First-principles data

[PBEsol] AgLiTe (P4/nmm, No. 129): heat of formation = -0.45 eV atom⁻¹
[PBEsol] BiSn (P6_3/mmc, No. 194) (remark: doubtful: it includes the strain energy of another functional's geometry): heat of formation = 0.06 eV atom⁻¹
[PBE] NbSn2O6 (P-3m1): heat of formation = -1.72 eV atom⁻¹
[r2SCAN+rVV10] EuSiN2 (P3m1, No. 156) (remark: doubtful: it includes the strain energy of another functional's geometry): heat of formation = -0.87 eV atom⁻¹
[r2SCAN] LaCd4Ba (F-43m, No. 216) (remark: doubtful: it includes the strain energy of another functional's geometry): heat of formation = -0.31 eV atom⁻¹
[PBE] Ga3InO6 (R-3, No. 148) (remark: doubtful: it includes the strain energy of another functional's geometry): heat of formation = -1.70 eV atom⁻¹
[PBEsol] AlCo (P6_3/mmc, No. 194), FM: heat of formation = -0.26 eV atom⁻¹ [observed: AlCo (cubic, Pm-3m): formation enthalpy = -110.5 kJ/mol (298 K)]
[PBEsol] Al8CuPtIr2 (C222, No. 21): heat of formation = -0.52 eV atom⁻¹
[PBE+D3(BJ)] B2PSb (P3m1, No. 156): heat of formation = 0.11 eV atom⁻¹
[BLYP] Li5Cl4Br (R-3m, No. 166) (remark: doubtful: it includes the strain energy of another functional's geometry): heat of formation = -1.85 eV atom⁻¹
[SevenNet-l3i5 (machine-learned potential)] In2GaAl3Sb3As3 (Cm): heat of formation = -0.23 eV atom⁻¹
[PBEsol] Mn2FePtNi4 (Pmm2): heat of formation = -0.07 eV atom⁻¹
[PBE] BiSbSeTe2 (R3m) (remark: doubtful: it includes the strain energy of another functional's geometry): heat of formation = -0.23 eV atom⁻¹
[PBE] Ba2FeAs2 (Ibam): heat of formation = -0.79 eV atom⁻¹
[PBE] SrHfSb2Te2 (P4mm): heat of formation = -0.73 eV atom⁻¹
[PBE] Sn3SrBa2O9 (P-3m1, No. 164): heat of formation = -2.17 eV atom⁻¹